Simulation summary

When Ga in place of one Si atom 5.0 Å below the Si/Ti-terminated TiSi(210) surface (axes b < c < a) is calculated with rev-vdW-DF2, the height of Ga relative to the top atomic plane of the clean surface is -4.97 Å, the off-site relaxation distance of gallium is 0.05 Å, the shortest d(Ga–Si) is 2.43 Å, the shortest d(Ga–Ti) is 2.57 Å, the Bader net atomic charge Q(Ga) is -0.89 e and the maximum host-atom displacement Δr_max is 0.07 Å.
We ran rev-vdW-DF2 on a substitutional Ga impurity at a lattice site 2.2 Å beneath the (0001) surface of Ti (remark: magnetic, but relaxed without spin) and found that its height of Ga relative to the top atomic plane of the clean surface is -2.29 Å, its off-site relaxation distance of gallium is 0.12 Å, its shortest d(Ga–Ti) is 2.73 Å, its Bader net atomic charge Q(Ga) is -1.33 e and its maximum host-atom displacement Δr_max is 0.12 Å.